Zn2SiO4-II, under 2.5 GPa pressure | r2SCANh | calculated lowest direct band-gap energy E_dir 4.451 eV; vs expt.: Zn2SiO4 (willemite, R-3) at ambient pressure: band gap 5.4 eV
Ga4BN2As3 (R3m) | r²SCAN | enthalpy of formation 0.19 eV atom⁻¹
MnRhCl6 (C2), spins parallel | BEEF-vdW | largest atomic spin magnetic moment 3.789 μB
Ga2B3NAs4 (R3m) | BLYP | density of states within about 0.2 eV of the Fermi energy 0.067 states/eV per atom
NaHSe (#11) | PET-MAD-S 1.6 (machine-learned potential) | B0 20 GPa
CrMn2Pd (#225) | PET-OMat-S (machine-learned potential) (remark: doubtful: the cell is unstable against strain in DFT) | B0 130 GPa
Rh4PdSi2 (#166) | MACE-MPA-0 (machine-learned potential) | elastic stiffness constant C44 79.65 GPa | Poisson's ratio (Voigt–Reuss–Hill average) 0.423 | polycrystalline longitudinal sound velocity 5.002 km/s | isotropic aggregate VS 1.831 km/s | elastic Debye temperature θD 254.3 K
Hf4PbC2Se (#187) | RPA@r2SCAN | enthalpy of formation -0.98 eV atom⁻¹